{"formula": "zirconium trialuminide", "sg": "I4/mmm, No. 139", "case": "DO₂₃, (001) plane sheared in [010], with full relaxation of the other stresses", "xc": "r2SCAN", "lowest Christoffel eigenvalue ρv² over all propagation directions at 23.4% shear strain [GPa]": 14.6}
{"formula": "elementary step Hf(NH2)I3* → HfI3* + NH2* on HfN(100) with mixed Hf/N termination", "xc": "optB88-vdW//rev-vdW-DF2", "remark": "the same calculation in rev-vdW-DF2 missed its lab check", "activation energy (Ea) relative to the adsorbed reactant state [eV]": 1.40}
{"formula": "monoclinic HfO2(-111) hydroxylated to 2.3 bridged and 2.3 terminal OH groups/nm²", "case": "Cr atom (in C5CrO5; bonded to 5 C, and to O of the surface) of the adsorbed product of the step Cr(CO)6 → Cr(CO)5* + CO, at a coverage of 0.76/nm²", "xc": "r2SCAN ΔSCF on r2SCAN+rVV10 geometries", "remark": "not checked against measurements; the product may have lower forms; less sure for a transition metal in a compound", "Cr 2p3/2 CLS relative to Cr coordinated to 6 C in an isolated Cr(CO)6 molecule [eV]": -1.32, "Cr 2p3/2 initial-state shift vs. Cr bound to 6 C in Cr(CO)6(g) [eV]": -0.32, "Cr 2p3/2 core-level shift minus its initial-state part, relative to Cr bonded to 6 C in gas-phase Cr(CO)6 [eV]": -1.00}
{"formula": "amorphous In-Ga-Zn-O (In:Ga:Zn = 3:1:2)", "case": "O atom (neighbours Ga at 1.85 Å (which has 4 O), Zn at 1.92 Å (3 O), In at 2.05 Å (5 O), Zn at 2.49 Å (6 O); 2.87 Å from the defect) at an O vacancy holding one H (charge +1; as H on metal; the missing O was bonded to 1 In and 2 Zn; nearest metals Zn at 1.9 Å, Zn at 2.0 Å, In at 2.1 Å, In at 3.3 Å and Ga at 3.4 Å)", "xc": "r2SCAN", "remark": "such values missed their lab check; a learned potential made the glass", "NQCC C_Q for ¹⁷O [MHz]": 4.24, "asymmetry parameter η of the electric field gradient tensor": 0.63}
{"formula": "ferroelectric o-phase (Pca21) HfO2 (111) layer between two grounded Ru (0001) contacts", "case": "6 cation planes thick, hcp Ru strained to fit the film, abrupt single-domain model, polarization counted from cubic fluorite, with 1/2 O removed and 1/2 N added for each outermost cation at its top interface, polarized toward the top interface", "xc": "PBEsol on r2SCAN+rVV10 geometries", "remark": "not checked against measurements", "through-thickness electric field in the film (positive along P, negative against it) [MV/cm]": -0.7}
{"formula": "InP(110) + 12.2 I/nm² (adsorbed on the bare surface)", "case": "removal of one surface atom as PI3(g), 1.47 nm^2 surface supercell", "xc": "HSE06//r2SCAN+rVV10", "remark": "not checked against measurements; a lower structure may exist; a rebuilt layer, which a real surface needn't reach; an upper bound", "removal energy at the easiest site found, with any ligands taken from the surface [eV]": 0.45}
{"formula": "α-aluminum(III) oxide", "case": "complex of substitutional Ca on the Al site and substitutional Y on the Al site, charge 0, spin 1/2, about C1 symmetry, nucleus: Ca with 6 O at 2.04 to 2.47 Å, part of the defect, 2.47 Å from the atom with the most spin", "xc": "PBEsol on HSE06 geometries", "⁴³Ca nuclear quadrupole coupling constant [MHz]": -5.69, "net spin within the atom's Voronoi cell [electrons]": 0.000}
{"formula": "amorphous In-Zn oxide (In:Zn = 1:3)", "case": "15 O atoms (those within 4 Å of the defect) at an O vacancy holding one H (charge -1; as H on metal; the missing O was bonded to 1 In and 3 Zn; nearest metals Zn at 1.5 Å, Zn at 1.9 Å, In at 2.2 Å, Zn at 2.7 Å and Zn at 2.9 Å)", "xc": "r2SCAN", "remark": "not checked against measurements; a learned potential made the glass; it may ionize in a larger cell; metals trap two of the electrons, and in HSE06 such forms are almost never as stable as charge +1; without the cell's charged background, about 0.2 eV higher per unit of positive charge", "average initial-state O 1s BE shift vs. the same atoms in the defect-free cell [eV]": -0.10}